Calculated properties

| crystal | space group | case | observed | method | remark | result |
|---|---|---|---|---|---|---|
| SnCuPd | I4/mmm, tetragonal | (001) facet, 6.8-Å-thick slab | - | r²SCAN | - | mean nearest-neighbour (NN) spacing 2.675 Å; slab thickness between the outermost nuclei 4.199 Å; smallest interatomic separation 2.642 Å |
| Al3Ga2N3As2 | C2 | - | - | PET-OMat-S+D3(BJ) (machine-learned potential) | - | cell volume per atom 15 Å³/atom |
| ordered Mg0.625Zn0.375 | P6_3/mcm, hexagonal | Sn dopant on a Mg site (8-fold site), site fraction 1/20 | - | PBEsol | - | density of states within about 0.4 eV of the Fermi energy 0.354 states/eV per atom |
| MnTi6P2 | P-62m, hexagonal | (10-10) facet, 11.7-Å-thick slab | - | r²SCAN | doubtful | vacuum work function 3.6 eV |
| NiCs2Po2 | Immm, orthorhombic | (100) facet, 7.9-Å-thick slab | - | HSE06 | - | computed lowest direct band-gap energy E_dir 0.876 eV |
| WTaN | P31m, trigonal | (10-10) facet, 9.0-Å-thick slab | - | r²SCAN | - | computed bandgap energy 0.0 eV |
| Zn4Mg3O7 | C2, monoclinic | N dopant on an O site (site 3 of 4), site fraction 1/14 | - | r²SCAN | - | a-axis lattice constant 10.22 Å; unit-cell parameter b 4.545 Å; c-axis length 7.242 Å; average of the 4 shortest interatomic distances from the doping site 2.008 Å; lattice volume change on a per-atom basis 0.717 % |
| SnZrS3Se | Cm, monoclinic | - | - | r2SCAN+D3(BJ) | - | heat of formation -1.1 eV atom⁻¹ |
| cubic Al3Ti | - | - | Al3Ti (phase not stated): band gap 0 eV (metallic, no gap) | N12-SX | - | computed bandgap energy 0.0 eV |
| Mg3Pd4Sb | R-3m | neutral Mg vacancy (14-fold site), 32-atom cell | - | r²SCAN | - | density of states within about 0.4 eV of the Fermi energy 0.331 states/eV per atom |
| ordered MgTe0.25S0.75 | Amm2, orthorhombic | - | - | SOGGA | - | directionally averaged hole effective mass (harmonic mean) 0.540 m0; highest Γ-point phonon frequency of the simulation cell 359.5 1/cm |
| Pd4ScBa2Sb3 | P-4m2, tetragonal | neutral Ba-site vacancy, cell size N_atoms = 30 | - | HSE06 | - | density of states within about 0.4 eV of the Fermi energy 0.439 states/eV per atom |